Simulation summary

1. amorphous In-Zn oxide (In:Zn = 2:1), O atom (neighbours Zn at 1.91 Å (which has 4 O), Zn at 1.94 Å (4 O), In at 2.13 Å (6 O)), defect-free, quenched sample 3, rearranged to a lower form, 1 eV broadening, energy scale calibrated to ZnO's measured peak: LAK with a full core hole on r²SCAN geometries (remark: such values missed their lab check; a learned potential made the glass) X-ray absorption onset E_onset at the O K edge (0.25 Mb criterion) 531.83 eV, intensity-weighted mean energy of the O K-edge absorption (528–548 eV) 538.26 eV, oxygen K-edge absorption peak energy (1st of 2 peaks) 536.5 eV, photon energy of O K-edge absorption peak 2 of 2 539.2 eV
2. protolytic cleavage of a ligand from RhCl(PF3)2 by (CH3)3CNH2 yielding Rh((CH3)3CNH)(PF3)2 and HCl in the gas phase: collision-limit rate theory on PW6B95-D3(BJ)//ωB97X-D3(BJ) (remark: the same calculation in ωB97M-V missed its lab check on rates; no saddle was found, and the real rate may be far lower; the pair may be trapped as a complex) decadic logarithm of an upper limit on the reaction rate constant in cm³ per molecule per second at 100 °C in the high-pressure limit -20.8, decadic logarithm of an upper limit on the reaction rate constant in cm³ per molecule per second at 200 °C in the high-pressure limit -18.8, decadic logarithm of an upper limit on the reaction rate constant in cm³ per molecule per second at 300 °C in the high-pressure limit -17.5, decadic logarithm of an upper limit on the reaction rate constant in cm³ per molecule per second at 400 °C in the high-pressure limit -16.5
3. Ti2CN in I41/amd, Au on N's site, an ordered alloy: PBEsol on r²SCAN geometries (remark: not checked against measurements) defect formation energy of dissolved Au, chemical potentials set by bulk Au and N2 7.48 eV
4. a 2-atom Nb cluster on monolayer 1T-HfS2, lowest form found, unreacted with the surface: DFT (PBEsol) (remark: the same calculation in r2SCAN+rVV10 missed its lab check) energy per atom to break the cluster up completely into isolated adatoms on the surface -0.07 eV, energy cost of splitting off one atom as an isolated adatom -0.13 eV, energy per metal atom referenced to the bulk phase of the metal 1.98 eV
5. ZnTe (zinc telluride) in F-43m, As_{Te}, charge state -1, free-carrier scattering neglected, defect concentration 1 × 10²⁰ cm⁻³: PBEsol (partly with r²SCAN force constants) + T-matrix and Boltzmann transport (remark: the same calculation in r2SCAN missed its lab check on dopants that give free carriers; the defect's scattering is probably a little low) ⟨τph-def⁻¹⟩ at 0.5 THz 0.025 ns⁻¹, ⟨τph-def⁻¹⟩ at 1 THz 0.69 ns⁻¹, ⟨τph-def⁻¹⟩ at 1.5 THz 9.4 ns⁻¹, ⟨τph-def⁻¹⟩ at 2 THz 16 ns⁻¹
6. bare rutile SnO2(110), recoil ejection of Sn from the surface, kick along the outward normal to the Sn atom, which has 5 Sn-O bonds to the surface and lies 1.59 Å below the highest atom, 1.29 nm² cell at 0 K, one trajectory after a recoil of 16.08 eV: r²SCAN molecular dynamics site-projected magnetic moment of the Sn (atomic spheres) at 10.17 fs 0.00 Bohr magnetons, site-projected magnetic moment of the Sn (atomic spheres) at 21.6 fs 0.22 Bohr magnetons, site-projected magnetic moment of the Sn (atomic spheres) at 33.82 fs 0.20 Bohr magnetons, site-projected magnetic moment of the Sn (atomic spheres) at 44.66 fs 0.01 Bohr magnetons, site-projected magnetic moment of the Sn (atomic spheres) at 58.66 fs 0.02 Bohr magnetons, site-projected magnetic moment of the Sn (atomic spheres) at 71.81 fs 0.03 Bohr magnetons
7. MoC (molybdenum monocarbide) in P-6m2, Sn_{Mo}: PBEsol on r²SCAN geometries (remark: not checked against measurements) heat of solution of tin (references: bulk Sn and bulk Mo) 5.32 eV
8. zinc blende gallium phosphide in F-43m, Ag_{Ga}, lowest-energy configuration for each charge state: DD-r²SCAN (remark: not checked against measurements) double acceptor level (-1/-2) above Ev 0.88 eV, pressure coefficient of the (-1/-2) transition level relative to the valence band maximum 5 meV/GPa, rate of change with pressure of EC − ET for the (-1/-2) level -23 meV/GPa
9. gas-phase dissociative electron attachment e⁻ + Fe(allyl)2 → Fe(allyl)⁻ + allyl: CCSD(T)//ωB97X-D3(BJ) (remark: not checked against measurements; some of this molecule's thresholds have a large triples correction) thermodynamic energy threshold E_thr at 0 K 2.57 eV
10. a single Cu adatom at a B step (with a triangular microfacet) of Zr(0001): DFT (PBEsol) (remark: the same calculation in r2SCAN+rVV10 missed its lab check on metal adatoms) adsorption energy at the step foot, relative to the free atom (negative = bound) -4.245 eV
11. V_O–H complex near the o-Hf0.5Zr0.5O2(100)/a-Al2O3 interface, within non-crystalline Al2O3, 0.7 Å from interface no. 1: HISS (remark: one site in one model; not checked against measurements) binding energy Eb referenced to an isolated H atom, positive for a bound state, with the defect charge unchanged at +1 3.84 eV, binding energy (positive if bound) relative to a free H atom (Fermi level at the CBM of orthorhombic Hf0.5Zr0.5O2) 2.92 eV
12. α-AlF3(01-12) at its sixfold site, ligand transfer F* + NbCl5 → Cl* + NbFCl4, which hands Cl to a top Al atom (originally bonded to 6 F), 1.92 nm² cell: transition-state theory on r²SCAN+rVV10 (remark: this method missed its lab check on barriers; a higher saddle may lie on the way; a lower path may exist; the products lie above the transition state) log10 of the rate coefficient in s⁻¹ for crossing the activation barrier from the adsorbed state, 150 °C -2.2, log10 of the rate coefficient in s⁻¹ for crossing the activation barrier from the adsorbed state, 250 °C 0.7, log10 of the rate coefficient in s⁻¹ for crossing the activation barrier from the adsorbed state, 350 °C 2.6
13. α-quartz SiO2 in P3221, Hf on Si's site next to Zr on Si's site, in its lowest form at each charge: hybrid DFT (HSE06) (remark: the pair may not be bound; not checked against measurements) minimum principal component of the elastic dipole tensor for q = 0 (positive = expansive) 5.1 eV, intermediate eigenvalue of the elastic dipole tensor in charge state 0 (positive for lattice expansion) 5.4 eV, highest principal component of the elastic dipole tensor, P_max (charge state 0, positive for expansion of the host) 14.9 eV
14. AlAs in F-43m, in compression along [110], other stresses relaxed: HSE06 on r²SCAN geometries (remark: not checked against measurements; a rough estimate, from a coarse k-mesh; in r2SCAN an instability sets in before the peak) ideal strength in compression (estimated at the strain where the r2SCAN stress peaks) 29.1 GPa
15. a free-standing (001) film of 6 cation layers cut from non-polar orthorhombic (Pbcn) ZrO2, indexed on a 5.0 × 5.6 × 5.2 Å cell, with 1 H2O taken up on each face per 28 Å² cell: one-shot HSE06 on r²SCAN+rVV10 orbitals and geometries (remark: not checked against measurements; the Pbcn crystal isn't quite a minimum; it may have no barrier to the lower form; sensitive to the arrangement of H; only metastable; the k-mesh can miss a band edge) electron affinity measured from the bulk EC to the mean of the two surface vacuum levels 1.00 eV
16. non-crystalline Nb2O5, reaction Nb-O + CH3OH → Nb-OCH3 + H-O of one molecule with one Nb-O bond, scission of a representative 2.15 Å bond, with 6 O around the attacked niobium and 3 Nb around the leaving oxygen, whose other bonds lie 118° and 131° from it: transition-state theory on r²SCAN+rVV10 (remark: not checked against measurements; a learned potential made the glass; other bonds change too; the search is unsure in glasses with a metal; includes the molecule's move from another atom, where it may react more easily; the attacked bond doesn't fully break; no tunnelling or back reaction) log₁₀ of the elementary-step rate constant in s⁻¹ once the molecule has reached the bond, at 400 °C 2.5, log₁₀ of the elementary-step rate constant in s⁻¹ once the molecule has reached the bond, at 900 °C 7.0